Simulation summary

| Formula | Space group | Case | Functional | Remark | Result |
|---|---|---|---|---|---|
| Ta8Ir | R-3 | (10-11) surface | DFT-r2SCAN | - | specific surface energy 2.95 J/m² |
| Cd8Te7Se | F-43m | - | DFT-HSE06 | - | calculated band gap E$_g$ 1.39 eV |
| AgAl3As2Te2 | P-4m2 | - | HSE06 with spin-orbit coupling where it matters, at 300 K | - | HSE06 density-of-states hole mass m$_{dh}$ 1.07 mₑ |
| Mg$_2$Al$_2$Te$_2$Se$_3$ | No. 164 | - | the study of doping limits (r2SCAN+rVV10, against HSE06's band edges) | - | n-type Fermi-level pinning position below the conduction band edge 0.487 eV; Fermi-level limit for hole doping, measured upward from the top of the valence band 0.99 eV |
| KHCO3 | P21/c | scheme: MBD-FI, parts: layers | HSE06+TS (on r2SCAN+rVV10's structures) | unreliable with an alkali metal | interlayer binding energy at the HSE06+TS level 88.3 meV/Å^2 |
| Zr$_2$Zn | No. 139 | - | RPBE | - | H adsorption energy minus OH adsorption energy (RPBE) 1.14 eV |
| Na$_3$Ge$_3$Mo$_2$O$_{12}$ | No. 230 | - | DFT-r2SCAN | - | maximum local magnetic moment 0.84 Bohr magnetons; μ_0M_s 0.15 T; abs(P(E$_F$)) 100 %; energy of the lowest non-ferromagnetic order relative to the ferromagnetic state 5 meV per magnetic atom |
| Hf$_3$Ti$_2$Ge$_3$ | No. 193 | (0001) slab | RPBE | - | E$_{ads}$(H) from RPBE -1.33 eV; E$_{ads}$(Cl) from RPBE -2.41 eV; difference in energy of adsorption (H minus Cl) at the GGA-RPBE level 1.08 eV |
| NaBiO$_2$ | No. 15 | - | an optimally tuned hybrid (PBE-based, with a spin-orbit correction) | - | calculated E$_g$,dir − E$_g$,fund (OT hybrid functional) 0.00 eV |
| Mo$_3$Ni | No. 223 | (321) slab, no spin | DFT-r2SCAN | - | specific surface energy 2.95 J/m² |
| BaMgTe$_2$O$_7$ | No. 40 | - | r2SCAN+rVV10 | - | enthalpy of formation -2.04 eV per atom |
| Rb$_2$NaH$_3$SeO$_6$ | No. 146 | no spin | DFT-r2SCAN | - | enthalpy of formation -1.24 eV per atom |
| Y$_{12}$Ag$_5$In | No. 71 | (110) slab | DFT-r2SCAN | - | vacuum work function 3.34 eV |
| SrMgAg$_5$ | No. 119 | (110) slab | DFT-r2SCAN | - | DFT-r2SCAN COOH adsorption energy -1.40 eV; DFT-r2SCAN HCOO adsorption energy -2.84 eV; r2SCAN adsorption energy difference (COOH minus HCOO) 1.440 eV |
| Ba$_2$ZnGa | No. 11 | (10$\bar{1}$) slab | DFT-r2SCAN | - | vacuum work function 1.84 eV |
| CoPt5 | P4/mmm | - | DFT-r2SCAN | the magnetic order is undecided | magnetization M 0.63 Bohr magnetons per atom |